K$_4$Ni(N$_3$)$_6$·2H$_2$O (space group P-1, #2) by r2SCAN meta-GGA → m$_e$* at 13° from the (010) plane normal 24 m_e
MnNa$_6$O$_4$ (space group P6$_3$mc, #186) by r2SCAN+U → effective mass of conduction electrons within the a–b plane 0.30 m_e, electron mass parallel to the c-axis 0.34 m_e
GaPO$_2$S$_2$ (space group C2, #5) by r2SCAN meta-GGA → CB effective mass m$_e$* at 13° from the a* direction 0.54 m_e, b-axis electron effective mass 0.71 m_e, effective mass m$_n$* for electrons 13° away from the c axis 1.1 m_e
Co$_6$OF$_{11}$ (space group Amm2, #38) by r2SCAN+U → electron mass parallel to the c-axis 4.9 m_e
Na$_4$PoSe (space group P4/mmm, #123) by r2SCAN+rVV10 → effective mass of conduction electrons within the a–b plane 0.23 m_e, electron mass parallel to the c-axis 0.21 m_e
VRuBaO$_6$ (space group P312, #149) by r2SCAN meta-GGA → effective mass of conduction electrons within the a–b plane 1.9 m_e, electron mass parallel to the c-axis 35 m_e
C$_8$H$_{12}$MnN$_2$O$_4$S (space group Pmc2$_1$, #26) by r2SCAN+rVV10 → electron mass parallel to the c-axis 1.7 m_e, b-axis electron effective mass 5.8 m_e
Ag2CdSiSe3S (space group Cm) by r2SCAN+rVV10 → b-axis electron effective mass 0.14 m_e, CB effective mass m$_e$* at 15° from the a* direction 0.15 m_e, effective mass m$_n$* for electrons 15° away from the c axis 0.19 m_e
LuInO3 (space group Pnma) by r2SCAN meta-GGA → electron effective mass along [100] 0.34 m_e, electron mass parallel to the c-axis 0.34 m_e, b-axis electron effective mass 0.36 m_e
AsS$_2$ (space group P2$_1$, #4) by r2SCAN+rVV10 → b-axis electron effective mass 0.30 m_e, CB effective mass m$_e$* at 23° from the a* direction 1.5 m_e, effective mass m$_n$* for electrons 23° away from the c axis 2.0 m_e
HgCs$_2$F$_4$ (space group I4/mmm, #139) by r2SCAN meta-GGA → effective mass of conduction electrons within the a–b plane 0.60 m_e, electron mass parallel to the c-axis 0.77 m_e
FeCuCl$_5$ (space group P-1, #2) by r2SCAN+U+rVV10 → electron effective mass at 28° from [111] 0.85 m_e, effective mass m$_n$* for electrons 4° away from the c axis 1.9 m_e, electron effective mass at 5° from [1−10] 38 m_e
Cs4GaBr7 (space group C2) by r2SCAN+rVV10 → electron m* at 5° relative to the a axis 1.1 m_e, b-axis electron effective mass 2.0 m_e, electron mass 5° off the ab-plane normal 2.4 m_e
C$_{30}$H$_{30}$O$_4$ (space group P-1, #2) by r2SCAN+rVV10 → electron effective mass at 2° from [1−10] 6.3 m_e
C$_6$H$_{20}$N$_4$Si (space group P-1, #2) by r2SCAN+rVV10 → m$_e$* at 24° from the (010) plane normal 0.63 m_e, electron effective mass at 9° from [101] 0.84 m_e, electron effective mass at 13° from [1−1−1] 1.0 m_e
ScNiLa$_2$O$_6$ (space group P2$_1$/c, #14) by r2SCAN+U → electron effective mass along [100] 0.63 m_e, b-axis electron effective mass 0.89 m_e
BiAsTeSe2 (space group R3m) by r2SCAN+rVV10 → effective mass of conduction electrons within the a–b plane 0.11 m_e, electron mass parallel to the c-axis 0.30 m_e
PdCs$_4$P$_2$Se$_8$ (space group P2$_1$/c, #14) by r2SCAN+rVV10 → b-axis electron effective mass 2.3 m_e, electron mass 8° off the ab-plane normal 6.0 m_e, electron m* at 8° relative to the a axis 17 m_e
C$_6$H$_2$NF$_5$ (space group Cc, #9) by r2SCAN+rVV10 → electron mass 6° off the ab-plane normal 0.85 m_e, electron mass transverse to that direction 0.57 m_e
V$_2$MgO$_2$F$_6$ (space group P1, #1) by r2SCAN+U → electron effective mass along [100] 0.72 m_e, effective mass of electrons at an angle of 3° to the crystallographic b axis 5.0 m_e
Be$_2$TlF$_5$ (space group C2/c, #15) by r2SCAN meta-GGA → effective mass m$_n$* for electrons 2° away from the c axis 0.56 m_e, electron mass transverse to that direction 0.88 m_e
C7H8ClNO3S (space group Cc) by r2SCAN+rVV10 → electron mass 17° off the ab-plane normal 2.4 m_e, electron m* at 17° relative to the a axis 3.5 m_e, b-axis electron effective mass 44 m_e
CdNd$_6$Si$_2$S$_{14}$ (space group P3, #143) by r2SCAN meta-GGA → effective mass of conduction electrons within the a–b plane 1.3 m_e, electron mass parallel to the c-axis 0.56 m_e
CsUCl6 (space group R-3m) by r2SCAN+U → effective mass of conduction electrons within the a–b plane 5.8 m_e, electron mass parallel to the c-axis 17 m_e